DFT results

1. tetragonal DyAgTe2 (P-42_1m, #113): r2SCAN, over all directions mean electron mass 0.49 m_e
2. Zr3NbC4 (R-3m): r2SCAN, from the optical spectrum plasma energy of the free electrons 4.22 eV
3. Zr3Sn4Sb2 (C222): DFT (r2SCAN) shear modulus 65 GPa, Young's modulus 159 GPa
4. zinc-blende ZnS: HISS calculated band gap by HISS 3.98 eV, calculated excess of the least direct gap over the band gap by HISS 0.00 eV; vs measured: band gap = 3.66 eV (zincblende, 300 K)
5. hexagonal Tb2PbN (P6_3/mmc, #194): DFT (r2SCAN) plasma energy in r2SCAN 3.89 eV, resistivity at 300 K of a square wire 8 nm wide in r2SCAN 34.0 μΩ cm, phonon-limited resistivity at 77 K by Ziman's formula in r2SCAN 4.70 μΩ cm, Drude lifetime of the electrons at 300 K in r2SCAN 12.1 fs, rise of the phonon-limited resistivity with temperature at 300 K in r2SCAN 0.366 % per K, ratio of the highest to the lowest resistivity by direction in r2SCAN 6.03
6. hexagonal NaBeAs (P6_3/mmc, #194): AMSET without the carriers' screening of phonons (r2SCAN's bands fitted to HSE06's, with spin-orbit coupling) share of polar phonons in the pure crystal's scattering of holes at 900 K 94 %, ratio of the best axis's peak power factor with holes at 900 K by AMSET to the worst axis's at that doping 5.4, peak power factor with holes at 900 K by AMSET along the best axis 35.5 μW/(cm K²), conductivity with 10¹⁹ holes per cm³ at 900 K by AMSET 19 S/cm, mobility with 10¹⁹ holes per cm³ at 900 K by AMSET 12 cm²/(V s)
7. rhombohedral Ni8P3 (R-3c, #167): r2SCAN+rVV10 width of the hyperbolic range of photon energy 0.00 eV, chroma C* 10, lightness L* 80, redness a* -1, yellowness b* 10, least plasma energy over polarisations 1.32 eV
8. orthorhombic SrAg2GeSe4 (100) surface (I222, #23): r2SCAN+rVV10 surface energy 0.43 J/m2
9. trigonal SrCd2P2 (P-3m1, #164): hybrid DFT (HSE06) net moment 0.00 μB/atom
10. tetragonal BiSnO2Br (I4mm, #107): ensemble Monte Carlo (on r2SCAN's valleys corrected by HSE06) fall of the electrons' velocity between the field of its maximum and twice that field 36 %, maximum drift velocity of electrons 1.76 10⁷ cm/s, field at which electrons reach 90% of their maximum velocity 150 kV/cm, electron mobility along the field by Monte Carlo 180 cm²/(V s), field at the electrons' peak velocity 210 kV/cm, mean energy of electrons at 100 kV/cm 0.073 eV
11. tetragonal VWNi6 (P4/mmm, #123): DFT (r2SCAN) root-mean-square Fermi velocity 3.59 10⁵ m/s, plasma frequency along a 4.47 eV, plasma frequency along b 4.47 eV, plasma frequency along c 2.77 eV
12. monoclinic Nd2IrAg (001) surface (P2_1/m, #11): DFT (PBEsol) surface energy 1.05 J/m2
13. monoclinic Sr2Ho3Se6 (C2/m, #12): DFT (r2SCAN) phonon-limited resistivity at 300 K 37.5 μΩ cm
14. orthorhombic AlTi2O5 (100) surface (Cmcm, #63): DFT (r2SCAN) surface energy 1.07 J/m2
15. monoclinic CuGa3As2Te2 (C2, #5), temperature: 600, bands: hse06, carriers: electrons, doping: 19: perturbation theory (r2SCAN) electronic permittivity, as AMSET was given it 12.9
16. PdCu5Al2 (P-4m2): DFT (r2SCAN) calculated band gap 0.00 eV
17. tetragonal Ba3Ta2O7 (I4/mmm, #139): Boltzmann equation in r2SCAN (remark: without scattering by electrons; metallic, and in good metals electrons carry most of the heat; the lattice part leaves out scattering by electrons, so may be too high) ratio of the best direction's lattice thermal conductivity to the worst's at 300 K by the Boltzmann equation in r2SCAN 2.45, lattice thermal conductivity in its worst direction at 300 K by the Boltzmann equation in r2SCAN 3.82 W/(m K), mean lattice thermal conductivity in r2SCAN at 300 K 7.5 W/(m K)
18. delta-hafnium nitride: r2SCAN, harmonic top of the phonon spectrum by r2SCAN 535 cm⁻¹, lowest phonon among the waves that double the cell (negative if imaginary) by r2SCAN 118 cm⁻¹, ratio of the lowest phonon gap's upper edge to its lower by r2SCAN (1 if there is no gap) 2.706
19. tetragonal Nb8In (I4/mmm, #139): DFT (r2SCAN) net moment 0.00 μB/atom
20. CaCu2V2O8 (P21/c): r2SCAN+U shear modulus 31 GPa, Young's modulus 82 GPa
21. luzonite-type InGa3P4 (P-43m): DFT (r2SCAN) shear modulus 50 GPa, Young's modulus 124 GPa
22. orthorhombic Ba2CdS3 (Pnma, #62): hybrid DFT (HSE06) lattice thermal conductivity along a at 300 K by the Boltzmann equation in HSE06 1.25 W/(m K), lattice thermal conductivity along b at 300 K by the Boltzmann equation in HSE06 1.90 W/(m K), lattice thermal conductivity along c at 300 K by the Boltzmann equation in HSE06 1.00 W/(m K), free path beyond which half of the heat is carried at 300 K by the Boltzmann equation in HSE06 20.8 nm, mean lattice thermal conductivity with one isotope of each element at 300 K by the Boltzmann equation in HSE06 1.39 W/(m K), share of the heat-carrying phonons' scattering that is by four-phonon collisions at 300 K by the Boltzmann equation in HSE06 8.5 %
23. O'3-sodium nickel oxide, temperature: 300: Boltzmann equation in the hybrid HSE06 (remark: without scattering by spins) mean lattice thermal conductivity at 300 K by the Boltzmann equation in HSE06 17.53 W/(m K), lattice thermal conductivity in its worst direction at 300 K by the Boltzmann equation in HSE06 7.73 W/(m K), ratio of the best direction's lattice thermal conductivity to the worst's at 300 K by the Boltzmann equation in HSE06 4.25
24. monoclinic CuFeO3 (C2/m, #12): r2SCAN+U bulk modulus 78 GPa